PET-MAD-S 1.6+D3(BJ) (machine-learned potential) predicts that Sc4YN5 [I4/mmm] has a bulk modulus of 185 GPa. PBE gives PdSi [P213] (on the lattice of CoSi) a bulk modulus of 538 GPa. CHGNet 0.3.0 (machine-learned potential) predicts that Ni3Sb [Pm-3m] has a bulk modulus of 196 GPa. MACE-MPA-0+D3(BJ) (machine-learned potential) gives MnTe [Cmc21] (remark: doubtful) a bulk modulus of 31 GPa. In the lab, MnTe (P63/mmc) shows a bulk modulus of 54 GPa. WC predicts that half-Heusler FeSbTa has a bulk modulus of 192 GPa. PBEsol predicts that ClNaO3 [P21/m] has a bulk modulus of 25 GPa. As measured, ClNaO3 (P213) has a bulk modulus of 24.6 GPa (isothermal). LDA+SOC gives Al2AsBi [P3m1] a bulk modulus of 55 GPa. AM05 predicts that Ni has a bulk modulus of 227 GPa. In the lab, Ni (Fm-3m) shows a bulk modulus of 183 GPa (polycrystal, 293 K). PBEsol gives CTi [Fm-3m] (on the lattice of HfC) a bulk modulus of 96 GPa. In experiments on unstrained CTi (rock-salt, Fm-3m), the bulk modulus is 242.2 GPa. MACE-MPA-0 (machine-learned potential) gives Nb2ReZr [P2/m] a bulk modulus of 207 GPa. PET-OMAD-S (machine-learned potential) gives PdSi4 [Ccce] a bulk modulus of 129 GPa. PBEsol+D3(BJ) predicts that As2In3P [Imm2] has a bulk modulus of 63 GPa. MACE-MPA-0 (machine-learned potential) predicts that InLuO3 [P3m1] has a bulk modulus of 156 GPa. r2SCAN+D3(BJ) gives YInO3 [R32] a bulk modulus of 164 GPa. PET-OMat-S (machine-learned potential) predicts that SrTiNi2As2 [R3m] has a bulk modulus of 82 GPa. GFN1-xTB (tight binding) predicts that ordered W0.25Mo0.75S1.5Se0.5 [Pm] (remark: doubtful: it relaxed to a cell whose proportions differ from the given one's by over 8%) has a bulk modulus of 54 GPa. PET-OMat-S+D3(BJ) (machine-learned potential) gives ordered Ga0.625Al0.375As0.25Sb0.75 [Pm] a bulk modulus of 54 GPa. PBEsol gives ordered AlP0.25Sb0.75 [Pmm2] a bulk modulus of 60 GPa. vdW-DF-C09 predicts that RuAl2 [I4/mmm] has a bulk modulus of 174 GPa. PBE gives In5GaAlN7 [R3m] a bulk modulus of 134 GPa. revPBE predicts that ordered Sn0.5Si0.5O2 [F-43m] has a bulk modulus of 95 GPa. PBEsol gives Cd6SSe3Te2 [P3m1] a bulk modulus of 67 GPa. PET-OMat-S (machine-learned potential) predicts that MoN4Nb2Zr [Cm] has a bulk modulus of 276 GPa. PET-OMat-S (machine-learned potential) predicts that CNbSiTa [R3m] has a bulk modulus of 186 GPa. PBE predicts that AgLi2Tl [Fm-3m] (on the lattice of Li2AgSn) has a bulk modulus of 41 GPa. Stillinger-Weber (force field) predicts that ordered HgS0.6Se0.4 [I-4m2] has a bulk modulus of 61 GPa. PET-OMat-S (machine-learned potential) predicts that HfVO4 [Pc] has a bulk modulus of 202 GPa. PET-OMat-S (machine-learned potential) gives Co2Mn2N [Cmmm] a bulk modulus of 164 GPa. rev-vdW-DF2 gives BiSbSe3 [R3m] a bulk modulus of 37 GPa. PBEsol gives ReZn [Pm-3m] (on the lattice of MnZn) a bulk modulus of 339 GPa. PBE gives AlAs2Ga2Sb [Pm] a bulk modulus of 55 GPa. MACE-MPA-0 (machine-learned potential) predicts that AsGaPTl [I-4m2] has a bulk modulus of 58 GPa.